Computed values

We ran DFT-r2SCAN on an O atom (bonded to 1 In, 1 Ga and 1 Zn; 3.43 Å from the defect) at an O vacancy (charge 0; the missing O was bonded to 2 In and 1 Ga; nearest metals In at 1.9 Å, In at 1.9 Å, Ga at 3.0 Å, In at 3.1 Å and Ga at 3.5 Å) in amorphous InGaZnO4 (remark: not checked against measurements; a learned potential made the glass; with the core hole its sign may differ) and found that its O 1s binding energy shift without final-state effects, relative to the O average in the defect-free film is 0.06 eV and its O 1s BE shift (initial state only, same atom, defective minus pristine) is 0.00 eV.